Q: What does r2SCAN give for Pd3Nb2Se8 [Pbam] (+1% biaxial strain in the (001) plane)?
A: The longest Se bond length in the first coordination shell is 2.668 Å and the lattice strain Δd/d0 of the (001) planes is -0.174 %.

Q: What does PBE give for ordered Cd0.5Zn0.5S0.5Se0.5 [Pmm2] (-1.6% strain applied along the [001] axis)?
A: The longest Se bond length in the first coordination shell is 2.648 Å and the average transverse strain is 0.645 %.

Task: estimate the r2SCAN+D3(BJ) result for ordered Sb2Se1.5Te1.5 [P-1] (+2% biaxial strain parallel to (001)).
Answer: longest Se bond length in the first coordination shell 3.157 Å and lattice strain Δd/d0 of the (001) planes -2.119 %

Q: What does PBE+D3(BJ) give for Nb2Re2Se7Te [Pm] (+1.5% biaxial strain in the (001) plane)?
A: The longest Se bond length in the first coordination shell is 2.633 Å and the lattice strain Δd/d0 of the (001) planes is -0.813 %.

Task: estimate the PBE+D3(BJ) result for NbWS3Se [C2/m] (+1.5% biaxial strain parallel to (100)).
Answer: longest Se bond length in the first coordination shell 2.584 Å and lattice strain Δd/d0 of the (100) planes -0.367 %

Task: estimate the PBEsol result for Cd3Zn3S5Se [Cm] (-0.5% biaxial strain parallel to (001)).
Answer: longest Se bond length in the first coordination shell 2.587 Å and lattice strain Δd/d0 of the (001) planes 0.489 %

Task: estimate the PBE+D3(BJ) result for ordered HfSe1.75Te0.25 [Pm] (+3% biaxial strain parallel to (001)).
Answer: longest Se bond length in the first coordination shell 2.698 Å and lattice strain Δd/d0 of the (001) planes -1.383 %

Q: What does r2SCAN give for ordered In0.5Ga0.5AlSe3 [Cm] (+2.4% biaxial strain parallel to (001))?
A: The longest Se bond length in the first coordination shell is 2.726 Å and the lattice strain Δd/d0 of the (001) planes is -0.672 %.

Q: What does rev-vdW-DF2 give for beta-SnSe (-1% biaxial strain parallel to (010))?
A: The longest Se bond length in the first coordination shell is 2.997 Å and the lattice strain Δd/d0 of the (010) planes is 0.247 %.

Task: estimate the PBE result for ordered ZnS0.2Se0.6Te0.2 [Imm2] (-1.6% biaxial strain parallel to (001)).
Answer: longest Se bond length in the first coordination shell 2.478 Å and lattice strain Δd/d0 of the (001) planes 1.797 %

Q: What does PBE+D3(BJ) give for NbW2MoSe8 [Imm2] (+0.75% biaxial strain parallel to (010))?
A: The longest Se bond length in the first coordination shell is 2.577 Å and the lattice strain Δd/d0 of the (010) planes is -0.295 %.

Q: What does PBEsol give for P2Se5 [Fdd2] (+1.2% biaxial strain parallel to (100))?
A: The longest Se bond length in the first coordination shell is 2.352 Å and the lattice strain Δd/d0 of the (100) planes is -0.473 %.

Q: What does PBEsol give for PbCd3S2Se2 [Cm] (+1% biaxial strain parallel to (100))?
A: The longest Se bond length in the first coordination shell is 2.900 Å and the lattice strain Δd/d0 of the (100) planes is -1.191 %.

Task: estimate the PBE result for Cd2ZnS2Se [Imm2] (-1.6% biaxial strain parallel to (010)).
Answer: longest Se bond length in the first coordination shell 2.640 Å and lattice strain Δd/d0 of the (010) planes 1.458 %

Task: estimate the PBE+D3(BJ) result for ReSSe [P-1] (-1% biaxial strain in the (001) plane).
Answer: longest Se bond length in the first coordination shell 2.607 Å and lattice strain Δd/d0 of the (001) planes 1.084 %

Task: estimate the PBEsol result for TaNbSe5 [Amm2].
Answer: longest Se bond length in the first coordination shell 2.639 Å

Q: What does PBE give for ordered Pb2SnS2Te0.5Se0.5 [Amm2] (+0.5% biaxial strain parallel to (001))?
A: The longest Se bond length in the first coordination shell is 3.115 Å and the lattice strain Δd/d0 of the (001) planes is -0.641 %.

Q: What does PBE+D3(BJ) give for BiSbSe3 [Cm] (at 4.5 GPa)?
A: The longest Se bond length in the first coordination shell is 3.010 Å and the volumetric change is -9.654 %.

Q: What does PBE give for ordered CdSe0.6Te0.4 [Imm2]?
A: The longest Se bond length in the first coordination shell is 2.712 Å.

Q: What does PBEsol give for NaCuHfSe3 [Pnma] (+3.6% uniaxial strain along [001])?
A: The longest Se bond length in the first coordination shell is 2.976 Å and the average transverse strain is -0.958 %.

Q: What does rev-vdW-DF2 give for Ga4TeSe2S [Cm] (+1.2% biaxial strain in the (001) plane)?
A: The longest Se bond length in the first coordination shell is 2.477 Å and the lattice strain Δd/d0 of the (001) planes is -0.782 %.

Q: What does PBE+D3(BJ) give for ordered Al2Se1.5Te1.5 [P2/m] (+0.5% biaxial strain parallel to (001))?
A: The longest Se bond length in the first coordination shell is 2.845 Å and the lattice strain Δd/d0 of the (001) planes is -0.293 %.

Q: What does r2SCAN+D3(BJ) give for Sn2S3Se [Cm] (at 3 GPa)?
A: The longest Se bond length in the first coordination shell is 2.668 Å and the volumetric change is -7.573 %.

Q: What does r2SCAN+D3(BJ) give for Se [Pmma] (-1.5% biaxial strain parallel to (001))?
A: The longest Se bond length in the first coordination shell is 2.660 Å and the lattice strain Δd/d0 of the (001) planes is 1.358 %.